diffusion of the B interstitial or interstitialcy along the Σ3 (111)[1-10] symmetric tilt grain boundary in diamond-cubic Si, with charge 0 | HSE06 (remark: not checked against measurements; a filled level lies in the conduction band, so the defect's own charge may not be the cell's) | segregation energy from the same defect in bulk Si (negative if bound): -0.33 eV